Computed values

Cd6SbO8 in No. 225 was studied in r²SCAN, with independent particles, where its film's extinction coefficient k at 365 nm equals 0.07 and its film's refractive index n at 365 nm equals 2.11. dolomite-type MnSnB2O6 was studied in r²SCAN with the gap of HSE06, with independent particles, where its film's extinction coefficient k at 365 nm equals 0.00 and its film's refractive index n at 365 nm equals 1.85. Within r²SCAN+U, with independent particles, ZnCr3(SO4)6 in R3 is found to have a film's extinction coefficient k at 365 nm of 0.17 and a film's refractive index n at 365 nm of 1.99. Ni4DySi in No. 65 was studied in r²SCAN, with independent particles, where its film's extinction coefficient k at 365 nm equals 2.27 and its film's refractive index n at 365 nm equals 1.77. Within r²SCAN, with independent particles, YMn2Pd9 in P4/mmm is found to have a film's extinction coefficient k at 365 nm of 2.77 and a film's refractive index n at 365 nm of 2.16. AlCo4Fe in No. 12 was studied in r²SCAN, with independent particles, where its film's extinction coefficient k at 365 nm equals 2.94 and its film's refractive index n at 365 nm equals 2.34. Within r²SCAN with the gap of HSE06, with independent particles, Li2SiO3 in Cmc21 is found to have a film's extinction coefficient k at 365 nm of 0.00 and a film's refractive index n at 365 nm of 1.61. Y6CN2 in C2/m was studied in r²SCAN+rVV10, with independent particles, where its film's extinction coefficient k at 365 nm equals 1.20 and its film's refractive index n at 365 nm equals 2.39. VTa2Se6 in No. 12 was studied in r²SCAN+rVV10, with independent particles, where its film's extinction coefficient k at 365 nm equals 1.16 and its film's refractive index n at 365 nm equals 2.85. IrSc4Te in No. 62 was studied in r²SCAN+rVV10, with independent particles, where its film's extinction coefficient k at 365 nm equals 2.04 and its film's refractive index n at 365 nm equals 2.95. Within r²SCAN, with independent particles, IrCa4O6 in No. 167 is found to have a film's extinction coefficient k at 365 nm of 0.25 and a film's refractive index n at 365 nm of 2.29. In3Np in No. 221 was studied in r²SCAN, with independent particles, where its film's extinction coefficient k at 365 nm equals 2.72 and its film's refractive index n at 365 nm equals 1.71. Ta3CoS6 in No. 182 was studied in r²SCAN+rVV10, with independent particles, where its film's extinction coefficient k at 365 nm equals 1.44 and its film's refractive index n at 365 nm equals 3.35. Within r²SCAN+U with the gap of HSE06, with independent particles, CuMgVO4 in Cmcm is found to have a film's extinction coefficient k at 365 nm of 0.62 and a film's refractive index n at 365 nm of 2.62. Within r²SCAN, with independent particles, InAuPr in No. 189 is found to have a film's extinction coefficient k at 365 nm of 2.90 and a film's refractive index n at 365 nm of 2.11. half-Heusler FeTiSb was studied in r²SCAN+rVV10, with independent particles, where its film's extinction coefficient k at 365 nm equals 2.71 and its film's refractive index n at 365 nm equals 3.43. Within r²SCAN, with independent particles, Cu2GaSn in Fm-3m is found to have a film's extinction coefficient k at 365 nm of 3.18 and a film's refractive index n at 365 nm of 0.87. Ti8N7 in Fm-3m was studied in r²SCAN, with independent particles, where its film's extinction coefficient k at 365 nm equals 1.40 and its film's refractive index n at 365 nm equals 1.63. Within r²SCAN with the gap of HSE06, with independent particles, Tl6Si2O7 in P-3 is found to have a film's extinction coefficient k at 365 nm of 0.07 and a film's refractive index n at 365 nm of 2.65. manganese orthovanadate in No. 64 was studied in r²SCAN+U with the gap of HSE06, with independent particles, where its film's extinction coefficient k at 365 nm equals 0.41 and its film's refractive index n at 365 nm equals 2.93. Within r²SCAN, with independent particles, HfZrTi10 in P-6m2 is found to have a film's extinction coefficient k at 365 nm of 3.12 and a film's refractive index n at 365 nm of 2.45. YIr2P in Pnma was studied in r²SCAN, with independent particles, where its film's extinction coefficient k at 365 nm equals 2.20 and its film's refractive index n at 365 nm equals 2.80. MnCu3 in Pm-3m was studied in r²SCAN, with independent particles, where its film's extinction coefficient k at 365 nm equals 3.07 and its film's refractive index n at 365 nm equals 1.52. Pb4Hg3 in No. 139 was studied in r²SCAN, with independent particles, where its film's extinction coefficient k at 365 nm equals 3.32 and its film's refractive index n at 365 nm equals 1.01. Within r²SCAN, with independent particles, Al6Ta10B in No. 162 is found to have a film's extinction coefficient k at 365 nm of 2.58 and a film's refractive index n at 365 nm of 2.50. Bi2Hg in No. 164 was studied in r²SCAN, with independent particles, where its film's extinction coefficient k at 365 nm equals 3.51 and its film's refractive index n at 365 nm equals 0.71. Within r²SCAN, with independent particles, GaNb4C2 in No. 194 is found to have a film's extinction coefficient k at 365 nm of 2.60 and a film's refractive index n at 365 nm of 2.94. Within r²SCAN, with independent particles, orthorhombic yttrium nickelate is found to have a film's extinction coefficient k at 365 nm of 1.02 and a film's refractive index n at 365 nm of 1.88. Within r²SCAN, with independent particles, GdAg2In in Fm-3m is found to have a film's extinction coefficient k at 365 nm of 2.50 and a film's refractive index n at 365 nm of 2.29. Nd4Rh2Hg5 in P2/m was studied in r²SCAN, with independent particles, where its film's extinction coefficient k at 365 nm equals 2.32 and its film's refractive index n at 365 nm equals 2.03. Within r²SCAN, with independent particles, RuTiCa2O6 in No. 14 is found to have a film's extinction coefficient k at 365 nm of 1.08 and a film's refractive index n at 365 nm of 2.32. Within r²SCAN, with independent particles, GaHo in No. 63 is found to have a film's extinction coefficient k at 365 nm of 1.84 and a film's refractive index n at 365 nm of 2.41.